Computed values

GGA-PBE gives the (10-11) surface of α-Al2O3 (R-3c) (7.9 Å film) an EA of 3.6 eV. Measurements on Al2O3 (phase not stated) find an electron affinity of 1.92 eV.
HSE predicts that the (11-20) facet of GaBP2 (P3m1) (5.2 Å thick film) has an EA of 5.1 eV.